| Formula | Symmetry | Case | Theory | Theoretical min. direct gap [eV] |
|---|---|---|---|---|
| ordered AlP0.5As0.25Sb0.25 | Pm | - | PBE | 0.655 |
| Al2Ga4P5As | Pmm2 | - | HSE06 | 2.235 |
| Sr3ZrTi2O9 | P-3m1 | +2.25% shear strain between [11-20] and [0001] | mBJ | 3.426 |
| Al2GaIn4P7 | R3m | - | PBE | 0.735 |